Computed values

Within r2SCAN, LiScW₂O₈ in #3 is found to have a density ρ of 6.68 g/cm^3, an energy above the lowest-energy combination of other phases of 7 meV per atom and an E_coh per atom of 6.40 eV per atom.
Within HSE06, 2H-WS2 in P63/mmc is found to have a computed smallest direct band-gap energy Eg,dir of 2.28 eV. As measured, it has a smallest direct gap of 2.0 eV (300 K, A exciton transition energy, exciton binding not added).